DFT (r2SCAN) run on Li6SiS4I2 (P1) finished: energy relative to the most stable decomposition products = 29 meV/atom
DFT-PBE run on NbHfYO6 (Pc) finished: energy relative to the most stable decomposition products = 40 meV/atom
DFT (r2SCAN) run on EuZnSn (P63/mmc) finished: net spin moment = 2.3 μB per atom
DFT (r2SCAN) run on rock-salt EuS finished: net spin moment = 3.5 μB per atom; vs experiment: saturation moment per atom = 3.44 μB (NaCl type, 0 K)